DFT results

amorphous SiO₂ slab bearing 4.1 OH per square nanometer of surface, band of the symmetric C-H stretch of CH2 bonded to C and N (the lower in wavenumber of 2 such; one mode per cell) at the reacting site before the step (O)2Hf(NEtMe)2* + H2O → (O)2Hf(NEtMe)(OH)* + HNEtMe (earlier: Hf(NEtMe)4 binds at O-H and loses NEtMe as HNEtMe, then the grafted group loses NEtMe as HNEtMe to another O-H), in-plane cell area of 1.5 nm²
functional: r2SCAN+rVV10
remark: one small patch, and a learned potential made the glass
d_avg of the bonds involved in the stretching mode: 1.103 Å
longitudinal Cartesian force constant between the bonded atoms: 26.7 eV/Å²